{"compound": "K2MgSn2S6", "space_group": "C2/m", "system": "at 300 K", "method": "r²SCAN+rVV10", "lattice contribution to the thermal conductivity along a within one grain of size 100 nm [W/mK]": 2.1, "single-grain lattice thermal conductivity κl (b axis, 100 nm grain) [W/mK]": 1.9, "c-axis lattice thermal conductivity of a single 100 nm grain [W/mK]": 1.1}
{"compound": "LaTaO4", "space_group": "Cmc21", "system": "electrons", "method": "HSE06 + SOC", "Seebeck coefficient S at T = 600 K and doping concentration 1e+18 cm⁻³ [μV/K]": -710, "Seebeck coefficient S at T = 600 K and doping concentration 1e+19 cm⁻³ [μV/K]": -512, "Seebeck coefficient S at T = 600 K and doping concentration 1e+20 cm⁻³ [μV/K]": -318, "Seebeck coefficient S at T = 600 K and doping concentration 1e+21 cm⁻³ [μV/K]": -144}
{"compound": "CaMg2TeO6", "space_group": "R3, rhombohedral", "system": "evaluated at temperature T = 300 K", "method": "r²SCAN", "phonon frequency at 50% of cumulative κ_lat (grain size 100 nm) [1/cm]": 95, "phonon frequency at 90% of cumulative κ_lat (grain size 100 nm) [1/cm]": 225}
{"compound": "Si2Se", "space_group": "Cmcm, orthorhombic", "method": "r²SCAN + SOC", "remark": "The undoped crystal's own electrons and holes change the coefficient by 10 μV/K or more up to 10¹⁹ per cm³ at 300 K, up to 10²⁰ at 600 K and up to 10²⁰ at 900 K, and the second set's often at heavier doping and lower temperature too. Those values, of which some even have their sign reversed, hang on the gap, and on giving electrons and holes the same relaxation time. r2SCAN usually makes a gap too narrow. HSE06 gives these bands a gap of 0.50 eV", "intrinsic Seebeck coefficient at 300 K [μV/K]": -23, "intrinsic Seebeck coefficient at 600 K [μV/K]": -20, "intrinsic Seebeck coefficient at 900 K [μV/K]": -21}